the gas-phase abstraction RuF5 + CH3 → RuF4 + CH3F
functional: PW6B95-D3(BJ)//ωB97X-D3(BJ)
remark: the same calculation in ωB97M-V missed its lab check on transition metals' reaction enthalpies
H(products) − H(reactants) at 298 K: -216.4 kJ mol⁻¹

H at an interstitial site in amorphous In-Sn-Zn oxide (In:Sn:Zn = 1:1:1 at. ratio), 150-atom sample no. 3, Fermi level at the conduction band minimum, against ½H2
functional: DD-PBE0
remark: a learned potential made the glass; the activation energy is too high, to judge by measurements on In-Ga-Zn oxides
combined formation (lowest) and long-range migration energy, E_f + Eb, in the +1 charge state: 0.14 eV

SiH3N(CH3)2 adsorbed on Si-terminated MnP-type RhSi(011) (axes b < a < c) precovered with 3.8 N(CH3)2 per nm², 1.58 nm² cell
functional: optB88-vdW//rev-vdW-DF2
remark: the same calculation in rev-vdW-DF2 missed its lab check on clean surfaces; an adsorbed state may be short-lived; it may split as it lands; it binds differently on the clean surface
change in E_ads with respect to the pristine surface (positive = less strongly bound): 1.19 eV

an extra Ti atom in amorphous SiO2, charge +1, Fermi level at mid-gap, mean over cells' lowest sites
functional: HSE06 on r2SCAN geometries
remark: not checked against measurements; a learned potential made the glass
formation energy with μ_Ti set to the energy of an isolated Ti atom: -4.04 eV

MgO [Fm-3m], Ga on Mg's site next to Na on Mg's site, charge -1, spin 1/2, about C2v symmetry, nucleus: Ga with 6 O at 2.08 to 2.29 Å, part of the defect and with the most spin
functional: r2SCAN on HSE06 geometries
remark: this charge is never the stable one; the sign means little, as η is near 1
⁶⁹Ga quadrupole coupling constant: 4.51 MHz

amorphous gallium-zinc oxide (1:1 Ga:Zn), O atom (bonded to 2 Ga and 1 Zn; 3.91 Å from the defect) at interstitial H (charge -1; as a hydroxyl; nearest metals Zn at 2.4 Å, Ga at 2.5 Å, Ga at 2.6 Å, Zn at 2.6 Å and Ga at 2.9 Å)
functional: LAK on r2SCAN geometries
remark: such values missed their lab check; a learned potential made the glass; metals trap two of the electrons
¹⁷O quadrupolar coupling constant C_Q: 4.84 MHz

HfO2/SiO2 on Si0.5Ge0.5(001) strained to Si, added F atom (bonded to 1 Si at 1.60 Å; 0.4 Å into the amorphous SiO2 from the Si0.5Ge0.5/SiO2 interface at the channel's upper face) at a Si dangling bond (backed by one Ge, one O and one Si) with added F (charge 0; 0.2 Å into the Si0.5Ge0.5 from the Si0.5Ge0.5/SiO2 interface at the channel's upper face) in a stack
functional: PBEsol ΔSCF on HSE06 geometries
remark: atoms' shifts narrowly missed their lab check; one small model of the interface; the alloy is an ordered stand-in
fluorine 1s core-electron binding energy (ref. Si0.5Ge0.5 VBM, single-line experimental calibration): 686.02 eV

monolayer NbOCl2 (NbOI2 type), at -2% biaxial strain, relaxed from a polar start
functional: r2SCAN+rVV10
remark: not checked against measurements; it has no polar well
lattice constant along the metal-oxygen chain axis: 3.788 angstrom
lattice vector length along the halogen-bridged axis: 6.547 angstrom
thickness between the outermost atomic planes: 3.93 angstrom
metal-metal distance alternation across the halogen bridges, long minus short: 0.766 angstrom
2D stress along the metal–O chain axis (sign convention: tension > 0): -2.73 N/m
σ_2D along the halogen-bridged axis (tensile > 0): -1.60 N/m

polar orthorhombic (Pca21) ZrO2 with Y on 6.25% of the cation sites and V on 6.25% of the cation sites, stress-free, one quasi-random Zr28Y2V2O64 cell
functional: DFT-r2SCAN
remark: not checked against measurements; the polar phase is strongly distorted
⟨ε∞⟩: 5.10

TiO2 (titania) [P4_2/mnm], cleavage along the (101) plane, rutile-type structure, cut between atomic planes 0.97 Å apart, with O outermost on both sides
functional: DFT-r2SCAN
rigid decohesion energy at an opening of 0.15 Å: 0.198 J m-2
rigid decohesion energy at an opening of 0.3 Å: 0.627 J m-2
rigid decohesion energy at an opening of 0.41 Å: 0.993 J m-2
rigid decohesion energy at an opening of 0.45 Å: 1.128 J m-2
rigid decohesion energy at an opening of 0.6 Å: 1.617 J m-2
rigid decohesion energy at an opening of 0.8 Å: 2.188 J m-2

adsorbate-free Cu(111), As atom (bonded to 3 N, and to Cu of the surface) of intact adsorbed As(NMe2)3, coverage 1.14 per nm²
functional: RPBE ΔSCF on r2SCAN+rVV10 geometries
remark: not checked against measurements
core-level As 3d5/2 binding-energy shift (relative to As bonded to 3 N in gaseous As(NMe2)3, after adding the adsorbate-free surface's work function): -0.24 eV

non-polar orthorhombic (Pbcn) HfO2 with Ca on 3.12% of the cation sites and W on 3.12% of the cation sites, stress-free, one quasi-random Hf30CaWO64 cell
functional: DFT-PBEsol
remark: not checked against measurements
pseudocubic short-axis length: 4.906 angstrom
second-longest pseudocubic lattice parameter: 5.207 angstrom
length of the longest pseudocubic cell edge: 5.723 angstrom

Ti2AlN [P6_3/mmc], Re_i diffusion
functional: RPBE on r2SCAN geometries
remark: not checked against measurements
migration energy in the (001) plane: 0.69 eV
solution energy at the highest saddle point, relative to bulk Re: 3.38 eV

S transport along the Σ9 (114) symmetric [1-10]-tilt grain boundary in face-centered cubic Rh
functional: DFT-r2SCAN
remark: this method missed its lab check
diffusion activation energy along [1-10], including any defect formation: 1.01 eV
diffusion activation energy along [22-1], including any defect formation: 2.15 eV
minimum activation energy over directions, referenced to bulk diffusion: -1.16 eV
minimum Qgb plus segregation energy, relative to lattice diffusion: -2.17 eV

amorphous In-Ga-Zn oxide (In:Ga:Zn = 2:1:1), interstitial H (charge -1; with two electrons trapped on metals)
functional: DFT-r2SCAN
remark: not checked against measurements; a learned potential made the glass; without the cell's charged background, about 0.2 eV higher per unit of positive charge; with the core hole its sign may differ; most sites may ionize in a larger cell; some sites aren't minima in HSE06; most sites include a lasting rearrangement of the glass; most sites are probably less stable than at charge +1
initial-state O 1s binding energy shift (averaged over non-hydroxyl O within 4 Å of the defect, relative to the same atoms in the defect-free structure, mean of 33 sites): -0.07 eV
initial-state O 1s binding energy shift (averaged over non-hydroxyl O within 4 Å of the defect, relative to the same atoms in the defect-free structure, minimum of 33 sites): -0.29 eV
initial-state O 1s binding energy shift (averaged over non-hydroxyl O within 4 Å of the defect, relative to the same atoms in the defect-free structure, maximum of 33 sites): 0.24 eV

a shorted capacitor of polar (Pca21) Hf0.5Zr0.5O2 (001) between Ta-ended TaN(111) electrodes, 8 cation planes thick, ordered alloy, rock-salt TaN strained to fit the film, abrupt single-domain model, polarization counted from cubic fluorite, with 1/2 O removed for each outermost cation at its top interface, polarized away from the top interface, at the interface that the polarization points toward
functional: r2SCAN+rVV10
remark: not checked against measurements; an electrode reconstructed
surface density of contacts between the film's Hf and the electrode's Ta: 15.1 per nm²
minimum distance between Hf in the film and Ta in the electrode: 2.92 angstrom
average Hf(film)–Ta(electrode) contact distance: 3.36 angstrom

cubic lanthanum(III) oxide [Ia-3], interstitial Pd atom
functional: DFT-HSE06
dNN(Pd–O) at q = +4: 2.05 angstrom
dNN(Pd–O) at q = +2: 2.08 angstrom
dNN(Pd–O) at q = +1: 2.32 angstrom
dNN(Pd–O) at q = 0: 2.05 angstrom
dNN(Pd–La) at q = -3: 2.67 angstrom

monoclinic hafnium dioxide, complex of a native O interstitial and a Sn substitutional on Hf, charge -1, spin 1/2, about C1 symmetry, nucleus: O with 3 Hf at 2.04 to 2.14 Å, 2.5 Å from the atom with the most spin
functional: r2SCAN on HSE06 geometries
remark: this charge is never the stable one; in a test radical the isotropic part was over 25% off the all-electron value
isotropic part of the ¹⁷O hyperfine tensor: -10.9 MHz
anisotropic ¹⁷O hyperfine coupling constant b (A∥ = a + 2b): -7.30 MHz

SiF-Si bond at a vertex of a ten-atom silicon cage with H caps, as on Si(111), under oxidation by HO2⁻ in water, 3 further explicit waters, etchant at 1 mol/L, multistep oxidation
functional: ωB97M-V/C-PCM//B3LYP-D4
remark: this method missed its lab check; the change with temperature is unreliable
log10 of the Eyring rate constant per bond (s⁻¹) at 80 °C and 1 M etchant: 4.5

ZrO2(001) (monoclinic, hydroxylated, bridging OH at 7.5 nm⁻²), C atom (in C4H10AlO; bonded to H, O and 2 C) of the adsorbed product of the step O-H* + AlMe2(OiPr) → O-AlMe(OiPr)* + CH4, coverage 0.93 per nm²
functional: r2SCAN+rVV10
remark: the product may have lower forms
r(C-H): 1.09 angstrom
r(C-O): 1.44 angstrom
length of the C–C bond: 1.52 angstrom
z coordinate relative to the highest non-hydrogen atom of the slab without adsorbate: 2.0 angstrom

surface reaction IrF6_ads → IrF5_ads + F_ads on Ir(211) with 7.3 × 10¹⁴ cm⁻² of preadsorbed CO, 1.09 nm² cell
functional: r2SCAN+rVV10//rev-vdW-DF2
remark: the same calculation in rev-vdW-DF2 missed its lab check on clean surfaces' barriers; the layer has a lower arrangement that the search missed; the barrier may be too high, as the path starts above the reactants' lowest state; the layer rearranges into a higher form than its reference, and a lower one may exist
activation energy from the adsorbed reactant: 0.79 eV

(0001)-oriented β-Si3N4 with 6.0 NH2 and 6.0 NH surface species per nm², band of the N-H stretch of hydrogen-bonded NH2 bonded to Hf and Si (one mode per cell) at the reacting site after the step N-H* + HfCl4 → N-HfCl3* + HCl, 1.5 nm² cell
functional: rev-vdW-DF2
remark: such values missed their lab check in r2SCAN+rVV10; the product may have lower forms
harmonic wavenumber: 3208 cm-1

surface reaction HCOOH_ads → COOH_ads + H_ads on Mo(110) with 2.7 × 10¹⁴ cm⁻² of preadsorbed N(CH3)2, 1.12 nm² cell
functional: harmonic transition-state theory on RPBE//rev-vdW-DF2
log10(kf/s⁻¹) at 200 °C: 12.3
log10(kf/s⁻¹) at 300 °C: 12.5
log10(kf/s⁻¹) at 400 °C: 12.7
log10 kb (s⁻¹ per site, unit coverages) at 300 °C: 3.4

amorphous SiO2 with a surface OH density of 4.1 nm⁻², band of the Mo-Cl stretch of Cl bonded to Mo (mixed with the Mo-O stretch of OH bonded to Mo and Si; 2 modes per cell) at the reacting site before the step O-H* + O-MoCl4* → (O)2MoCl3* + HCl (earlier: MoCl5 binds at O-H and loses Cl as HCl), 1.5 nm² cell
functional: r2SCAN+rVV10
remark: such values missed their lab check in r2SCAN+rVV10; one small patch, and a learned potential made the glass; less sure, as it couples to atoms that were held
lowest harmonic normal-mode frequency within the band: 414 cm-1
harmonic vibrational frequency of the band's highest mode: 426 cm-1

W(110)–amorphous HfO2–W(110) junction with O added at an areal density of 6.2 nm⁻², H on O's site (1.3 Å outside the electrode's outer plane; nearest its centre are H at 0.0 Å, W at 1.9 Å and W at 2.0 Å) in a stack
functional: PBEsol on r2SCAN geometries
remark: atoms' shifts narrowly missed their lab check; one small model of the interface; the stack has a lower, rebuilt form
initial-state W 4f XPS shift produced by the defect at a single atomic site 1.9 Å from its center: -0.24 eV
initial-state W 4f XPS shift produced by the defect at a single atomic site 2.0 Å from its center: -0.23 eV
initial-state Hf 4f XPS shift produced by the defect at a single atomic site 2.2 Å from its center: 0.11 eV
initial-state O 1s XPS shift produced by the defect at a single atomic site 2.5 Å from its center: 0.16 eV
initial-state O 1s XPS shift produced by the defect at a single atomic site 2.6 Å from its center: 0.09 eV
defect-induced O 1s XPS binding energy shift in the initial-state approximation for the one atom of the lower-valued of 2 types located 2.7 Å from the center of the defect: 0.09 eV

MoSi2 (moly disilicide) [I4/mmm], Ir diffusing by the vacancy mechanism, on Mo's site, paired with a vacancy of Mo
functional: DFT-r2SCAN
QB(Ir, TS) from Bader charge analysis: -1.49 e
Ir magnetic moment at the saddle point: 0 μ_B
relaxation volume at the saddle point: 7.6 Å³
minimum Ir-Si distance at the transition state: 2.50 angstrom
minimum Ir-Mo distance at the transition state: 3.02 angstrom

Ga3AlP4 [P-43m], Bi on Ga's site, an ordered alloy
functional: DD-RSH-CAM
remark: spin-orbit coupling matters here, and is left out
(+2/+1) double donor level above the valence band: 0.71 eV
(+2/+1) double donor level below the conduction band: 1.66 eV
(+1/0) donor level above the valence band: 1.23 eV
(+1/0) donor level below the conduction band: 1.15 eV

ScF2(H2O)-NHSc(OH)2(H2O) dissolved in water, before any attack on the bond shown by the dash
functional: B3LYP-D4/C-PCM
Sc–N distance to the leaving group: 2.152 angstrom

post-reaction complex of the ligand exchange Al(CH3)2Cl + SiH2I2 → Al(CH3)2I + SiH2ClI in the gas phase, singlet
functional: PBE0-D3(BJ)//ωB97X-D3(BJ)
remark: not checked against measurements
298 K enthalpy referenced to the isolated reactants: -34.7 kJ mol⁻¹

IrSi (iridium monosilicide) [Pnma], Pd dissolved, rich limits set by the pure elements or spontaneous vacancies, ignoring other compounds
functional: PBEsol on r2SCAN geometries
remark: not checked against measurements
Q_int (equilibrium, Ir-rich, from the most stable site): 3.28 eV
Q_int (equilibrium, Si-rich, from the most stable site): 4.74 eV

a-In–Ga–Zn–O with cation ratio In:Ga:Zn = 2:1:3, O atom (bonded to 1 In, 1 Ga and 2 Zn at 1.89 to 2.28 Å), defect-free, quenched sample 4
functional: r2SCAN with semicore states
remark: such values missed their lab check; a learned potential made the glass; the sign means little, as η is near 1
¹⁷O quadrupolar coupling constant C_Q: 2.25 MHz

SiF3 adsorbed on Si-terminated PtSi(011) (axes b < a < c) precovered with 10.1 Si per nm², 1.58 nm² cell
functional: r2SCAN+rVV10//rev-vdW-DF2
remark: the same calculation in rev-vdW-DF2 missed its lab check on clean surfaces
formation energy relative to HF(g), SiH4(g) and H2(g): -4.78 eV
change in E_ads with respect to the pristine surface (positive = less strongly bound): 0.30 eV